Calculated properties

DFT (r2SCAN) run on aluminum antimonate (space group Pnc2) finished: mean electron mass = 0.34 m_e
DFT (r2SCAN) run on LiAlSnS4 (space group I-4) finished: mean electron mass = 0.64 m_e
DFT (r2SCAN) run on SrZn2N2 (space group P-3m1) finished: mean electron mass = 0.14 m_e
DFT (r2SCAN) run on NaMnAs (space group P4/nmm) finished: mean electron mass = 1.36 m_e
DFT (r2SCAN) run on LiMnAs (space group P4/nmm) finished: mean electron mass = 0.75 m_e
DFT (r2SCAN) run on YAgS2 (space group I41md) finished: mean electron mass = 0.29 m_e
DFT (r2SCAN) run on LiCuHfS3 (space group Cmc2_1) finished: mean electron mass = 0.76 m_e
r²SCAN+rVV10 run on Sr2MgH6 (space group P-3m1) finished: mean electron mass = 0.43 m_e
DFT (r2SCAN) run on AlAsS4 (space group I-4) finished: mean electron mass = 0.68 m_e
r²SCAN+rVV10 run on Na2MnSbCl (space group P4/nmm) finished: mean electron mass = 2.59 m_e
DFT (r2SCAN) run on MoTeBr (space group P-1) finished: mean electron mass = 0.97 m_e
DFT (r2SCAN) run on PbTi2O5 (space group Pmmn) finished: mean electron mass = 1.65 m_e
DFT (r2SCAN) run on Sr2CrOsO6 (space group R-3) finished: mean electron mass = 1.93 m_e
DFT (r2SCAN) run on wurtzite-stannite Cu2CdGeS4 (space group Pmn21) finished: mean electron mass = 0.17 m_e
DFT (r2SCAN) run on BeSiP2 (space group I-42d) finished: mean electron mass = 0.36 m_e
DFT (r2SCAN) run on Ac2Th2O6Te (space group Cmcm) finished: mean electron mass = 3.81 m_e
r²SCAN+rVV10 run on PtSeS (space group F-43m) finished: mean electron mass = 0.35 m_e
DFT (r2SCAN) run on RbCaSb (space group P4/nmm) finished: mean electron mass = 0.58 m_e
r²SCAN+rVV10 run on InTeCl (space group Pnnm) finished: mean electron mass = 0.27 m_e
r²SCAN+rVV10 run on ReAlSi (space group Cm) finished: mean electron mass = 0.51 m_e
DFT (r2SCAN) run on CaGeO3 wollastonite (space group P-1) finished: mean electron mass = 0.47 m_e
DFT (r2SCAN) run on indium selenoiodide (space group R3m) finished: mean electron mass = 0.18 m_e
DFT (r2SCAN) run on thallium indium diselenide (space group I4/mcm) finished: mean electron mass = 0.44 m_e
DFT (r2SCAN) run on NaPb2SbS4 (space group Fmm2) finished: mean electron mass = 0.40 m_e